Experimentally, ZnSO4 (phase not stated) has a formation enthalpy of -982.8 kJ/mol (298 K, anhydrous).
Q: What does GGA-PBEsol give for ZnSO4 [I-4, no. 82] (remark: doubtful: it includes the strain energy of another functional's geometry)?
A: The energy of formation is -1.52 eV per atom.

Q: What does PET-OMat-S (machine-learned potential) give for AuGaTe2 [P3m1, no. 156]?
A: The energy of formation is -0.19 eV per atom.

Q: What does rev-vdW-DF2 give for GeBiSbSe4 [R3m]?
A: The energy of formation is -0.29 eV per atom.

Q: What does PET-OMAD-S (machine-learned potential) give for sulvanite Cu3VS4 [P-43m]?
A: The energy of formation is -0.64 eV per atom.

Task: estimate the PET-OMat-S (machine-learned potential) result for PdNiSi2 [Pmc21, no. 26].
Answer: energy of formation -0.49 eV per atom

Task: estimate the GGA-PBEsol result for SrSnS3 [Pnma, no. 62].
Answer: energy of formation -1.18 eV per atom

Task: estimate the PET-MAD-S 1.6 (machine-learned potential) result for Ti4CN [I-4m2, no. 119].
Answer: energy of formation -1.13 eV per atom

Task: estimate the GGA-PBEsol result for Ca2TiSnO6 [R3, no. 146].
Answer: energy of formation -2.78 eV per atom

Task: estimate the GGA-PBEsol result for ordered Sn1.5Si5.5C [Cm, no. 8].
Answer: energy of formation 0.33 eV per atom

Q: What does revPBE give for ordered PdGe0.5Si0.5 [Pmn21, no. 31] (remark: doubtful: it includes the strain energy of another functional's geometry)?
A: The energy of formation is -0.43 eV per atom.

Task: estimate the GGA-PBE result for CuPt-ordered InAlP2 [R3m].
Answer: energy of formation -0.40 eV per atom

Q: What does LDA give for Ge5C3 [P-43m, no. 215]?
A: The energy of formation is 0.61 eV per atom.

Task: estimate the GGA-PBE result for ordered Mg0.5Zn0.5O [Pm, no. 6].
Answer: energy of formation -2.01 eV per atom

Q: What does revPBE give for Sr4Sn2BiSbP4 [I4mm, no. 107]?
A: The energy of formation is -0.69 eV per atom.

Q: What does LDA give for a 2D form of BiSbSeTe2 [R3m, no. 160] (1 layer) (remark: doubtful: it includes the strain energy of another functional's geometry)?
A: The energy of formation is -0.16 eV per atom.

Q: What does r²SCAN+D3(BJ)-ATM give for H16As3PF4 [Cm, no. 8] (remark: doubtful: it includes the strain energy of another functional's geometry)?
A: The energy of formation is -0.46 eV per atom.